Simulation summary

With r2SCAN, we obtain for an In atom (with a share of the trapped electrons; neighbours O at 2.10, 2.17 and 2.23 Å; nearest metal Zn at 2.71 Å; 3.84 Å from the defect) at interstitial H (charge -1; as a hydroxyl; nearest metals Zn at 2.4 Å, Zn at 2.4 Å, Zn at 2.5 Å, In at 2.5 Å and In at 3.1 Å) in amorphous In-Zn oxide (In:Zn = 5:1) (remark: not checked against measurements; a learned potential made the glass; metals trap two of the electrons, and in HSE06 such forms are almost never as stable as charge +1; includes a lasting rearrangement of the glass; without the cell's charged background, about 0.2 eV higher per unit of positive charge; with the core hole its sign may differ) an In 1s BE shift (initial state only) vs. mean In BE of the defect-free film of 0.57 eV and an initial-state ΔBE(In 1s) vs. the same atom without the defect of 0.21 eV. With rev-vdW-DF2 with HSE06 band edges, we obtain for the point defect Pt_Al in cubic AlAs8Ga7 [F-43m, no. 216] (ordered alloy, elemental reference states for all atomic chemical potentials) (remark: not checked against measurements) an energy of defect formation with the Fermi level at the gap centre of 2.07 eV and a thermodynamically stable charge state at E_F = E_VBM + E_g/2 of 0.00 e. Calculations on the aqueous cleavage of the Si-H bond of Si(CH3)3-H (a cluster model of hydrogen-rich SiC or SiCO) by HF (3 additional explicit water molecules, 1 M etchant, direct pathway without adduct formation) with LC-ωPBE-D3(BJ)/SMD//B3LYP-D4 (remark: this method missed its lab check) yield an activation free energy at 25 °C (largest rise from the reactants or any earlier minimum) of 131.3 kJ/mol and a log10 of the per-bond transition state theory rate in s⁻¹ at 25 °C in 1 M etchant of -10.2. With r2SCAN+rVV10, we obtain for monoclinic (P21/c) Hf0.5Zr0.5O2 with Ag on 6.25% of the cation sites and compensating vacancies on 4.69% of the O sites (stress-free, one quasi-random Hf15Zr15Ag2O61 cell) (remark: not checked against measurements) an energy difference from the polar Pca2_1 phase, E − E(Pca2_1) of -29.2 meV per formula unit. With ωB97M-V/C-PCM//B3LYP-D4, we obtain for the W–O bond-breaking reaction of the WO3 model cluster WO2(OH)-OWO2OH with HO2⁻ (O–O bond retained) in water (3 additional explicit H₂O, etchant at 1 mol L⁻¹, path starting with binding of the new group at the metal center) (remark: this method missed its lab check; the metal has fewer neighbors than in many solids, so may react far more easily than its film; the metal may hold too few waters; ωB97M-V's barriers on metals are below measured ones; forms with a further bridge, which can be much lower, were left out) an activation free energy at 25 °C (largest rise from the reactants or any earlier minimum) of 49.4 kJ/mol and a log10 of the per-bond transition state theory rate in s⁻¹ at 25 °C in 1 M etchant of 4.1. Calculations on TiO2 in the rutile structure with La on 1 of the Ti sites and Li on 1 of the interstitial sites in 16 formula units (most stable ordering identified (P1), optimized at zero stress, undistorted rutile axes labeled so that a ≤ b) with LDA (remark: not checked against measurements; the rutile cell is partly reconstructed; the rutile cell can't hold a distortion that may lower it) yield a lattice parameter a of 4.590 angstrom, a lattice parameter b of 4.636 angstrom, a cell length c of 2.973 angstrom, a volume per f.u. of 31.62 Å^3 and a largest deviation of α, β or γ from 90° of 0.7 deg. With rev-vdW-DF2, we obtain for the band of the Mo-O stretch of O bonded to Mo (one mode per cell) at the reacting site before the step O-MoF5* + H2O → O-MoF4(OH)* + HF (earlier: MoF6 binds at O-H and loses F as HF) on (-111) facet of monoclinic HfO2 hydroxylated to 2.3 terminal and 2.3 bridging OH sites per nm² (1.3 nm² surface cell) (remark: not checked against measurements; other bonds also changed, which the equation doesn't show) an infrared intensity I_⊥ (per cell, field perpendicular to the surface plane) of 13 km/mol. Calculations on the (Ca_Ga + Mn_Ga) complex in wurtzite GaN [P63mc, no. 186] (most stable configuration of each charge state) with HSE06 (remark: not checked against measurements) yield a relaxation volume in charge state +1 with the Fermi level at the valence band maximum of 9.2 Å^3, a charge-state +1 relaxation volume, Fermi level pinned to the conduction band edge of 15.3 Å^3, a strain derivative of the defect formation energy, dE_f/dε, for biaxial tension in the (001) plane, q = +1, E_F at the VBM of -228 meV/%, a dE_f/dε for uniaxial stress ∥ [100] (ε > 0 in tension, q = +1, E_F = E_VBM, min. over orientations) of -83 meV/% and a maximum strain derivative of the defect formation energy over orientations, uniaxial tension along [100], charge state +1, Fermi level at the VBM of -66 meV/%.